Calculated properties

LaAgO2 in R-3m / r2SCAN meta-GGA / total magnetic moment per atom: 0.00 μB per atom
KHg4 in I4/mmm / r2SCAN meta-GGA / total magnetic moment per atom: 0.00 μB per atom